[DFT-HSE06] triclinic CoV3P6O24 (P1): calculated band gap = 2.53 eV